Calculations on interstitial Cu at the Σ3 (111)[1-10] symmetric tilt grain boundary in rock-salt TiN (solute coverage of one atom per 0.70 nm²) with r2SCAN meta-GGA (remark: not checked against measurements) yield an E_seg,min (bulk interstitial reference in TiN, negative = bound) of -0.16 eV.